Computed values

formula  symmetry  case  method  remark  result
TaSnSe₄  P2/m, #10  two-dimensional crystal, 2 layers thick  r2SCAN+rVV10  doubtful: it includes the strain energy of another functional's geometry  cleavage energy 0.31 J/m2
InGaAl₂N₄ (100) surface  I-4, #82  11.5 Å thick film  DFT-LDA  doubtful: it includes the strain energy of another functional's geometry  surface energy 2.83 J/m2
Ag₃PS₄  Pmn2₁, #31  -  PBE+D3(BJ)  doubtful: it includes the strain energy of another functional's geometry  energy of formation -0.23 eV/atom
W₂Pt₃Au₃  P4mm, #99  -  DFT (PBE)  -  volume 16.6 Å³/atom
TiNbAlC (11-20) surface  P-6m2, #187  4.6 Å thick film  DFT (r2SCAN)  -  density of states within about 0.2 eV of the Fermi level 0.587 states/eV per atom
W₂SSe₃  P2/m, #10  -  HSE06@PBE  -  theoretical band gap 1.24 eV
MnGaGe (100) surface  P4/nmm, #129  7.9 Å thick film  DFT (r2SCAN)  -  net moment 1.07 μB/atom
Ni₂Ge₃ (10-10) surface  P-3m1, #164  3.5 Å thick film  DFT (PBE)  -  density of states within about 0.2 eV of the Fermi level 0.824 states/eV per atom
Ga₂S₂Te  I4₁md, #109  arsenic dopant on a tellurium site, As doping level: 25%  DFT (PBE)  -  net spin moment of the cell 1 μB; largest spin moment on one atom 0.355 μB
ZrSnSe₄  Imma, #74  -  DFT (PBE)  -  volume 27.7 Å³/atom
NiCu5  P4/mmm  (110) surface, 7.1 Å film  MACE-MPA-0 (machine-learned potential)  -  surface energy 1.57 J/m2
Rb2SiBrI5  I4mm  (100) surface, 3.9 Å film  DFT (PBEsol)  -  ionization energy 5.54 eV
AgSiF6  P-1  sheet, 1 layer  PBE+D3(BJ)  -  work function 8.56 eV
MgMnN₂ (110) surface  I-42d, #122  8.0 Å thick film  DFT (PBEsol)  doubtful  mean distance to the nearest neighbour 1.808 Å; distance between the film's outermost nuclei 6.697 Å; shortest distance between two atoms 1.648 Å
Cd3S2Se  P3m1  -  DFT (PBEsol)  -  lattice constant a 4.187 Å; lattice constant c 20.49 Å
ZrHfO4  I41/a  -  DFT (PBEsol)  -  energy of formation -3.59 eV/atom
half-Heusler TiCoAs  F-43m, #216  neutral missing titanium atom, 24 atoms per supercell  PW91  -  net spin moment of the cell 1.999 μB; largest spin moment on one atom 0.516 μB
CdCl₂  C2/m, #12  indium dopant on a cadmium site, 1 out of 12  PBEsol+D3(BJ)  -  net spin moment of the cell 0.999 μB; largest spin moment on one atom 0.273 μB
Sc₂SeTe₂  -  germanium dopant on a scandium site (3-fold site) in a sheet, Ge doping level: 25%  r2SCAN+rVV10  -  work function 5.73 eV
Fe₃CoNi₄B₄  Amm2, #38  -  vdW-DF-cx  -  theoretical band gap 0.00 eV
Mn  Fm-3m, #225  -  DFT (PBEsol)  -  density of states within about 0.2 eV of the Fermi level 1.433 states/eV per atom; mean Fermi velocity 4.138 10⁵ m/s
Ga₃AlN₄  Cm, #8  neutral missing gallium atom (site 2 of 3), 32 atoms per supercell  r2SCAN+D3(BJ)  -  net spin moment of the cell 3 μB; largest spin moment on one atom 0.559 μB
Ru₂IrNi₂Al₅  P4mm, #99  -  DFT-LDA  -  density of states within about 0.2 eV of the Fermi level 0.453 states/eV per atom
InBAs₂ (11-20) surface  R3m, #160  7.6 Å thick film  DFT (PBEsol)  -  electron affinity 4.35 eV